Computed values

We ran SevenNet-0 (machine-learned potential) on Ti2NbGe2 (space group P4/mbm) and found that its lowest zone-centre optic mode frequency (negative when imaginary) is 56.78 cm^-1.